Calculated properties

DFT-PBEsol run on In2GaP3 (P3m1) finished: formation energy = -0.24 eV/atom
MACE-MPA-0 (machine-learned potential) run on η-AuSn4(001) surface (Ccce), 12.9 Å film finished: surface energy = 0.39 J/m2
DFT-HSE06 run on BiSbSeTe2 (P2/m), two-dimensional structure, 2 layers finished: ionization potential = 5.08 eV
DFT-PBEsol run on Al2CS(11-20) surface (R3m), 6.8 Å film finished: mean distance to the nearest neighbour = 1.943 Å, distance between the film's outermost nuclei = 5.766 Å, shortest distance between two atoms = 1.702 Å
PBE+D3(BJ) run on ordered Sb2Se1.5Te1.5 (P-1), P-on-Se substitution (3-fold site), 1 in 9 finished: lattice constant a = 4.123 Å, lattice constant b = 7.120 Å, lattice constant c = 10.00 Å, mean distance from the doped site to its 3 nearest neighbours = 2.643 Å, change in volume per atom = -1.294 %
DFT-r2SCAN run on SrCu2Sb2(100) surface (P4/nmm), 4.5 Å film finished: density of states within about 0.2 eV of the Fermi level = 0.424 states/eV per atom
DFT-r2SCAN run on ordered Sn0.25Ge0.5Si0.25O2 (Pm) finished: volume = 9.6 Å³/atom
DFT-PBEsol run on ordered W0.6Mo0.4 (Fmmm) finished: volume = 15.6 Å³/atom
PET-MAD-S 1.6 (machine-learned potential) run on BeSnP2 (I-42d) finished: formation energy = -0.29 eV/atom
r2SCAN+SOC run on PdPtSbI(11-20) surface (P3m1), 6.3 Å film (remark: doubtful: it includes the strain energy of another functional's geometry) finished: surface energy = 0.37 J/m2
DFT-r2SCAN run on HfZrNbN3 (Imm2), Ta-on-Nb substitution, 20% Ta finished: lattice constant a = 3.182 Å, lattice constant b = 4.493 Å, lattice constant c = 9.628 Å, mean distance from the doped site to its 6 nearest neighbours = 2.222 Å, change in volume per atom = -0.111 %
DFT-r2SCAN run on ordered Al0.5Ga0.5As (Cm), neutral vacancy on the As sublattice (site 4 of 4), 36-atom cell, from the pure elements (remark: doubtful: it includes the strain energy of another functional's geometry) finished: formation energy = 3.99 eV
DFT-PBEsol run on ordered Hf0.5Ti0.5O2(100) surface (C2), 9.7 Å film finished: electron affinity = 4.57 eV
DFT-PBEsol run on SrPd2Ge2 (I4/mmm) finished: volume = 19.5 Å³/atom
DFT-r2SCAN run on ordered Zr0.5Ti0.5O2(100) surface (I-4m2), 7.8 Å film finished: electron affinity = 3.65 eV
PET-OMAD-S (machine-learned potential) run on WMoGe2Si2 (Amm2), (010) surface, 7.0 Å film finished: surface energy = 1.95 J/m2